First-principles data

We ran r²SCAN+rVV10 on Pm-3m ZrIr3(110) on Pnma SrTa2O6(100) (remark: this method failed a lab check: work of separation) and found that its W_sep is 1.72 J/m^2.
When cubic NdSe(100) deposited on fcc Cu(100), fit 3 is calculated with r²SCAN+rVV10, the W_sep is 1.76 J/m^2, the shortest distance across the interface is 2.70 Å and the ΔΦ (NdSe relative to Cu) is -1.70 eV.
We ran r²SCAN+rVV10 on rhombohedral MgCN2(01-12) deposited on hexagonal WSe2(0001) and found that its W_sep is 0.331 J/m^2, its shortest distance across the interface is 3.23 Å and its interfacial dipole energy is 0.0139 eV.
We ran r²SCAN+rVV10 on tetragonal GeO2(110) deposited on orthorhombic YF3(010) and found that its W_sep is 0.824 J/m^2, its shortest distance across the interface is 1.83 Å and its interfacial dipole energy is 1.25 eV.
We ran r²SCAN+rVV10 on cubic PtSn2(110) deposited on tetragonal Ti5Te4(100) and found that its W_sep is 0.419 J/m^2, its shortest distance across the interface is 2.75 Å and its ΔΦ (PtSn2 relative to Ti5Te4) is 0.646 eV.
We ran r²SCAN+rVV10 on hexagonal NbN(10-10) deposited on cubic RuAl(110) and found that its W_sep is 3.30 J/m^2, its shortest distance across the interface is 1.98 Å and its ΔΦ (NbN relative to RuAl) is 0.811 eV.
When cubic NaF(100) deposited on cubic Ar(100) is calculated with r²SCAN+rVV10, the W_sep is 0.0854 J/m^2, the shortest distance across the interface is 3.38 Å and the interfacial dipole energy is 0.0967 eV.
We ran r²SCAN+rVV10 on face-centered cubic Ag(111) deposited on tetragonal Ba2OTe(001) (remark: this method failed a lab check: work of separation) and found that its W_sep is 0.690 J/m^2.